Calculated properties

Li2RhAl (space group F-43m) / PET-OMAD-S (machine-learned potential) / shear modulus (Hill average) 38.61 GPa / Young's modulus (Hill average) 100.5 GPa / elastic constant C11 112.8 GPa / elastic constant C12 70.58 GPa / elastic constant C44 57.83 GPa / Poisson's ratio (Hill average) 0.302